First-principles data

Within r²SCAN, U2CoS5 [C2/c] (+3% biaxial strain in the (001) plane) is found to have a density of states within about 0.4 eV of the Fermi level of 0.543 states/eV per atom, a spin polarisation near the Fermi level of 92.50 % and a largest spin moment on one atom of 1.931 μB.
Within AM05, Ba4TiRu3O12 [R-3m, No. 166] (pressure: 5 GPa) is found to have a density of states within about 0.4 eV of the Fermi level of 0.477 states/eV per atom, a spin polarisation near the Fermi level of -10.41 % and a largest spin moment on one atom of 0.643 μB.